| crystal | space group | system | method | remark | result |
|---|---|---|---|---|---|
| ordered InGa0.5Al0.5Se3 | P-6m2, #187 | - | TPSS | - | atomic volume 25 Å³ per atom |
| cristobalite-type boron orthophosphate | - | -2% biaxial strain in the (001) plane | DFT (PBE) | - | energy relative to the unstrained structure 3.055 meV per atom; direction-averaged in-plane stress σ_ip (positive for tension) -1.776 GPa |
| magnesium metavanadate (MgV2O6) | C2/m, #12 | at 2 GPa | DFT (PBEsol) | - | frequency of the lowest Γ-point optical mode (negative values denote imaginary frequencies) 175.6 1/cm; average ε_∞ 5.588; zero-frequency electronic refractive index (directional average) 2.364 |
| MgLa2Ge2 | P4/mbm | -2% uniaxial strain along [110] | DFT-LDA | - | DOS within ~0.2 eV of E_F 0.400 states/eV per atom |
| indium oxide chloride (InOCl) | - | 2D sheet, -1.2% biaxial strain in its plane | SevenNet-l3i5 (machine-learned potential) | without LO-TO splitting | maximum zone-center phonon frequency (no LO-TO splitting) 598 1/cm |
| neodymium iron silicide NdFe10Si2 | Immm, #71 | - | DFT (PBE) | - | enthalpy of formation -0.2 eV/atom |
| manganese cobalt copper antimonide Mn2CoCuSb2 | P-4m2, #115 | +1.5% biaxial strain in the (100) plane | MACE-MPA-0 (machine-learned potential) | - | energy relative to the unstrained structure 3.729 meV per atom; direction-averaged in-plane stress σ_ip (positive for tension) 2.173 GPa |
| Na2MgSn | P63/mmc | - | DFT (PBE) | - | enthalpy of formation -0.2 eV/atom |